Computed values

compound, symmetry, case, functional, remark, result, measured
Ni2PtI9, P3, -, MACE-MPA-0 (machine-learned potential), doubtful: the cell and its end members may not have kept one structure, "energy of mixing ΔE_mix (reference states: PtI₃ and NiI₃, both in space group P321) -12.05 meV/atom", -
SnPtS2Se2, Cm, "sheet, 1 layer", HSE06+BSE, -, binding energy E_b of the lowest-energy direct exciton 0.677 eV; spectral position of the lowest-energy bright exciton 1.697 eV, -
3R-AgInO₂, -, "titanium-for-indium substitution, 1/7 substitution", r2SCAN, -, computed largest E_g near the Fermi energy 0.971 eV; computed HOMO-LUMO gap 0.000 eV, "undoped AgInO2 (α, delafossite, R-3m): band gap 1.92 eV"
TaPt2Se3Te3, Cm, "(010) surface, 5.8 Å film", r2SCAN, -, WF 5.03 eV, -
LaCu₂Zn₂, #139, "neutral copper interstitial, simulation box of 25 atoms", HSE06, -, density of states within about 0.4 eV of the Fermi energy 0.488 states/eV per atom, -
Sr2In2O5, C2/m, "(100) surface, 4.8 Å film", GW (G0W0@PBE), -, computed E_g^dir 3.374 eV, -
ordered AlAs₀.₅Sb₀.₅, #122, -, HSE06, -, unit-cell edge length a 5.928 angstrom; lattice parameter c 11.81 angstrom, -
anatase (TiO₂), -, "lanthanum-for-titanium substitution, 1/10 substitution", r2SCAN, doubtful, substitutional energy 3.66 eV, -
Sc2Zr2Ag, I4/mmm, -, r2SCAN+D3(BJ), -, E_form -0.10 eV/atom, -
Fe₆Co₂PdNi₃, #10, -, HSE06, -, density of states within about 0.4 eV of the Fermi energy 0.391 states/eV per atom; spin polarisation near the Fermi level -49.50 %; maximum local spin moment 3.291 μ_B, -
TaW₅Mo₄, #123, "(110)-oriented surface, 4.5 Å thick film", PBEsol, -, WF 4.63 eV, -
ordered PbSn₂S₁.₅Se₁.₅, #164, "tellurium-for-selenium substitution (next to 6 Sn), 1/9 substitution", HISS+SOC, -, computed HOMO-LUMO gap 0.150 eV, -